Computed values

[r2SCAN+rVV10] clean (111) surface of copper, reaction Ru(EtCp)2 → C14H17Ru* + H* (by C-H scission; Ru(EtCp)2 = bis(ethylcyclopentadienyl)ruthenium) at a full inhibitor layer of hexafluoroacetylacetone (enol) (bound by Hhfac → C5HO2F6* + ½ H2; 2.7 per nm²), less one molecule per cell,, surface cell area 1.48 nm² (remark: not checked against measurements; an unconfirmed saddle; the inhibitors move aside, over an unknown barrier): transition-state energy referenced to the reactants at infinite separation = 0.29 eV, E_a from the adsorbed state = 1.72 eV, ΔE_TS, inhibited minus uninhibited surface, each at its best site = 0.33 eV
[r2SCAN+rVV10//rev-vdW-DF2] loss of one H from AlH2(N(CH3)3)* to form AlH(N(CH3)3)* and H* on nickel (111) (remark: the same calculation in rev-vdW-DF2 missed its lab check): activation energy from the adsorbed reactant = 0.06 eV
[r2SCAN on r2SCAN+rVV10 geometries] hexagonal WS2 (2H, P63/mmc) with 6.25% Cl occupancy of the S site (2.3×10²¹ Cl atoms/cm³), layered crystal in bulk form, neutral dopant superlattice, r2SCAN+rVV10 cell parameters of the undoped host, SOC excluded (remark: the same calculation in HSE06 missed its lab check): conductivity effective mass along c (pristine host, rigid-band model, same electron density) = 0.756 m₀, basal-plane (⊥ c) electron conductivity mass of the pristine host under equivalent rigid-band n-type doping = 0.600 m₀
[CCSD(T)//ωB97X-D3(BJ)] gas-phase dissociative electron attachment e⁻ + La(vinyl)Cl2 → LaCl2 + C2H3⁻ (remark: not checked against measurements): thermodynamic energy threshold E_thr at 0 K = 2.78 eV
[r²SCAN] amorphous InGaZnO4 of low density (4.75 g/cm³), O atom (bonded to 1 Ga and 2 Zn; 2.78 Å from the defect) at an O vacancy (charge 0; the missing O was bonded to 1 In and 3 Zn; nearest metals Zn at 1.6 Å, In at 1.6 Å, Zn at 2.3 Å, Zn at 3.0 Å and Zn at 3.1 Å) (remark: such values missed their lab check; a learned potential made the glass; includes a lasting rearrangement of the glass): ¹⁷O quadrupole coupling C_Q (eQV_zz/h) = 5.65 MHz, asymmetry parameter of the nuclear quadrupole interaction = 0.41
[r2SCAN+rVV10] wurtzite-type GaN with calcium substituted on 8.33% and zirconium on 8.33% of the cation sites, zero stress, one Ga40Ca4Zr4N48 SQS supercell, coherent switching path through the planar layered-hexagonal structure: volume per cation at the transition state = 23.44 Å3, c/a (TS) = 1.376, calculated band-gap energy (at the transition state) = 1.6 eV
[ωB97M-V/SMD//B3LYP-D4] aqueous cleavage of the Si-O bond of Si(OH)2-O in the ring Si(OH)2O(Si(OH)2O) (a cluster model of strained SiO2) by HF with H3O⁺, 3 extra explicit H2O, [preassociated etchant] = 1 M, associative mechanism (remark: this method missed its lab check): ΔE_el(separated reactants → reactant complex) = -47.4 kJ mol⁻¹, relative electronic energy of TS1 (Si–F formation and 2 H transfers, separated reactants taken as zero) = -37.5 kJ mol⁻¹, electronic energy of INT1 (adduct) relative to the isolated reactants = -81.8 kJ mol⁻¹, ΔE_el(separated reactants → adduct IM2) = -74.7 kJ mol⁻¹, electronic energy change from the isolated reactants to the product complex = -167.5 kJ mol⁻¹
[ωB97M-V/SMD//B3LYP-D4] aqueous-phase Si–F cleavage through NH3 attack on a Si(SiH3)3–F cluster representing silicon after halogen etching, associative pathway, 3 additional explicit waters, etchant concentration 1 mol/L (remark: this method missed its lab check): Gibbs energy of activation at 25 °C taken as the largest increase from the reactants or any preceding minimum = 76.2 kJ mol⁻¹, log10 of the Eyring rate constant per bond (s⁻¹) at 25 °C and 1 M etchant = -0.6, base-10 logarithm of the second-order rate constant per bond in L/(mol·s) from the Eyring equation at 25 °C and infinite dilution = -0.6
[ωB97M-V//ωB97X-D3(BJ)] gas-phase dissociation GaHEt2⁺ → GaHEt⁺ + C2H5 (remark: not checked against measurements): dissociation energy D_0 = 0.97 eV
[scalar-relativistic r2SCAN] neutral Rb atom interacting with a neutral Bi atom in vacuum, minimum-energy electronic state among those found: energy of the highest occupied orbital at an internuclear distance of 0.35 Å = -4.24 eV, energy of the highest occupied orbital at an internuclear distance of 0.4 Å = -2.48 eV, energy of the highest occupied orbital at an internuclear distance of 0.45 Å = -3.24 eV, energy of the highest occupied orbital at an internuclear distance of 0.5 Å = -3.98 eV, energy of the highest occupied orbital at an internuclear distance of 0.6 Å = -3.79 eV, energy of the highest occupied orbital at an internuclear distance of 0.7 Å = -3.94 eV
[DD-r2SCAN] zinc blende AlAs, complex formed by a missing Al atom and a missing As atom, minimum-energy configuration at every charge state (remark: not checked against measurements): relaxation volume of the defect with charge 0 = 0.4 Å3, slope of the defect formation energy versus biaxial strain in the (001) plane (tensile positive) for charge state 0 = -2 meV/%, strain derivative of the defect formation energy for uniaxial stress along [110] (tensile strain positive), charge state 0, minimum over defect orientations = -18 meV/%, strain derivative of the defect formation energy for uniaxial stress along [110] (tensile strain positive), charge state 0, maximum over defect orientations = 16 meV/%
[rev-vdW-DF2] reaction CH3CH2CH2C* → CH3CH2CHC* + H* on Si-terminated ZrSi2(021) (axes c < a < b) (remark: this method missed its lab check): activation energy from the adsorbed reactant = 0.74 eV
[r2SCAN+rVV10//rev-vdW-DF2] reaction Rh(MeCp)(chd)* + O* → Rh(MeCp)* + cyclo[CH(O)CHCH2CH2CHCH]* on Rh(211), chd: 1,3-cyclohexadiene (remark: this method puts whole depositions too far uphill; the slab's lower magnetic state isn't used): ΔE of reaction with adsorbates at infinite separation = -0.85 eV
[B3LYP-D4/C-PCM] first transition state in the aqueous cleavage of the Si-N bond of Si(NH2)2F-NH2 (a cluster model of silicon nitride) by water, 3 further explicit waters, in pure water, associative path; at this point: Si-O forms: distance between the central Si and the leaving N = 1.740 Å, magnitude of the imaginary vibrational frequency = 111 cm^-1, incipient Si–O bond length = 2.357 Å, ∠(incoming group···central atom–leaving group) = 82 °
[HSE06 on r2SCAN geometries] a-GaZnO (Ga:Zn = 1:2), O atom (bonded to 4 Zn at 1.92 to 2.00 Å), pristine structure from quench run 2 (remark: such values missed their lab check; a learned potential made the glass): ¹⁷O quadrupole coupling C_Q (eQV_zz/h) = 2.14 MHz
[r2SCAN + harmonic transition-state theory] a C dangling bond (backed by three C, a C on a Si site of the top layer) near the interface of SiO2 on the polar faces of 4H-SiC (model 4), 0.9 Å into the 4H-SiC from interface 1, the Si face, (0001), of 4H-SiC against SiO2, total charge 0, reaction: C• + HCl → C-Cl + H (remark: one path at one site in one model; only H's modes are counted; no tunnelling; not checked against measurements): hydrogen-to-deuterium isotope effect on the forward reaction rate at 125 °C = 4.0, hydrogen-to-deuterium isotope effect on the forward reaction rate at 400 °C = 2.3, KIE (k_H/k_D) of the reverse reaction at 125 °C = 1.4, KIE (k_H/k_D) of the reverse reaction at 400 °C = 1.4